DFT results

Crystal & Space group & Case & Theory & net magnetization [μB/atom] \\
\hline
Ga1 Pt1 V1 & Cmcm, orthorhombic & -4.5% [010] uniaxial strain & HSE06 & 0.00 \\